Computed values

Calculations on ordered Al0.5Ga0.5OCl (No. 25) (cell parameters taken from AlInO2Cl2) with HSE06+D3 (remark: without LO-TO splitting) yield a maximum zone-center phonon frequency (no LO-TO splitting) of 660 1/cm.
With SevenNet-l3i5 (machine-learned potential), we obtain for yttrium iridium boride (Y2Ir6B) (No. 225) (remark: without LO-TO splitting) a maximum zone-center phonon frequency (no LO-TO splitting) of 657 1/cm.
Calculations on cesium aluminum sulfide (CsAlS2) (No. 15) (uniaxial strain ∥ [010]: +2.4%) with GGA-PBEsol (remark: without LO-TO splitting) yield a maximum zone-center phonon frequency (no LO-TO splitting) of 517 1/cm.
Calculations on Ta2NbRh9 intermetallic (No. 164) with PET-OMat-S (machine-learned potential) (remark: without LO-TO splitting) yield a maximum zone-center phonon frequency (no LO-TO splitting) of 241 1/cm.